Simulation summary

## PtCaP in No. 26, neutral Pt-site vacancy (VPt) (site 1 of 2), 24-atom simulation cell, with respect to the elemental phases
r2SCAN results
ΔEf: 2.51 eV

## Ru2TiGe(110) surface in No. 225, 8.5 Å thin film
TASK results
average DOS within approximately ±0.2 eV of the Fermi level: 0.415 states/eV per atom

## CrW4NbN6 in No. 187
PBEsol results
remark: not the ground state
unit-cell edge length a: 2.846 Å
c: 16.85 Å

## CoFe2Mn2(11-20) surface in No. 160, 3.6 Å thin film
PBEsol+DMFT results
maximum dynamically screened moment of a d shell in the paramagnetic state: 3.565 Bohr magnetons
largest instantaneous d-shell magnetic moment: 3.717 Bohr magnetons

## AlTi8C4 in No. 87
MS0 results
average DOS within approximately ±0.4 eV of the Fermi level: 0.556 states/eV per atom

## MoVSe4 in Pmma, neutral Se vacancy (next to 1 Mo and 2 V), 24-atom cell
TM results
remark: doubtful
M_tot per cell: 1.464 Bohr magnetons

## K2SCl6 in No. 12
PBEsol results
bulk elastic modulus: 16 GPa

## ZnNi2Co3Si9 in No. 12, pair in the close arrangement
r2SCAN+rVV10 results
remark: doubtful: it includes the strain energy of another functional's geometry
E(pair) − E(isolated defects): 0.083 eV

## ZrCo6Si6 in P6/mmm, (10-11) surface, 3.7 Å film
r2SCAN results
work function φ: 4.95 eV

## La2Au3Cu in Pmm2, neutral La-on-Au antisite (next to 3 Au), 24-atom cell, from the pure elements
r2SCAN results
ΔEf: 1.94 eV

## Al8Hf3Sc in No. 156, Si replacing Al (SiAl) (site 3 of 4), 1 in every 24 substituted
r2SCAN+rVV10+SOC results
remark: doubtful: it includes the strain energy of another functional's geometry
substitution energy E_sub: 0.11 eV

## InPt2MgBa in No. 119
LDA results
average DOS within approximately ±0.4 eV of the Fermi level: 0.460 states/eV per atom